First-principles data

We ran HISS on the tetragonal Mg2S5Zn3(100) surface in I-4m2 (d_slab = 3.9 Å) and found that its electron affinity (EA) is 2.86 eV.